Computed values

r2SCAN+rVV10 gives Si2Se [P2/c] a net moment of 0.00 μB/atom.
r²SCAN predicts that Mg2NbN3 [Cmc21] has a bulk modulus of 125 GPa.